Computed values

1. HfTiSe4 [P-4m2], at 4 GPa: GGA-PBEsol ΔV/V_0 -4.063 %
2. Al3 As2 B3 N4 [P3m1], P = 3 GPa: r2SCAN+D3(BJ) ΔV/V_0 -6.428 %
3. ordered Si₂.₅Ge₀.₅C₂ [P3m1], P = 16 GPa: GGA-PBEsol (remark: doubtful: the cell's symmetry or starting geometry may have kept it from a lower structure) ΔV/V_0 -11.85 %
4. ScNbO4 [P-4m2], at 20 GPa: GGA-PBEsol ΔV/V_0 -8.284 %
5. ordered Ba₀.₅Ca₀.₅FCl [R3̄m], P = 2 GPa: GGA-PBE ΔV/V_0 -6.641 %
6. C3 Nb2 W1 [P3̄m1], P = 10 GPa: GGA-PBE ΔV/V_0 -2.889 %
7. Ca1 Hf1 O2 S1 [P4/mmm], P = 9 GPa: GGA-PBE ΔV/V_0 -6.563 %
8. Br2 C1 O3 Pb2 [P4/mbm], P = 2.5 GPa: r²SCAN ΔV/V_0 -4.882 %
9. hexagonal dicobalt germanide, P = 10 GPa: r²SCAN ΔV/V_0 -3.927 %
10. Ag4AsF [R-3m], at 10 GPa: GGA-PBEsol ΔV/V_0 -8.017 %
11. famatinite-type Cu₃AsSe₄, P = 1.5 GPa: LDA ΔV/V_0 -1.793 %
12. ZrSnSe4 [P-4m2], at 4 GPa: GGA-PBE ΔV/V_0 -6.178 %
13. Ge1 Sb2 Se2 Te2 [R3̄m], P = 2 GPa: GGA-PBEsol ΔV/V_0 -3.210 %
14. Fe1 Ni1 Si1 V1 [I4̄m2], P = 16 GPa: GGA-PBE ΔV/V_0 -6.395 %
15. ordered Mg₀.₄Zn₀.₆O [R3m], P = 1.5 GPa: GGA-PBEsol ΔV/V_0 -1.074 %
16. KAgIn2Se4 [I-4], at 2 GPa: GGA-PBE ΔV/V_0 -11.83 %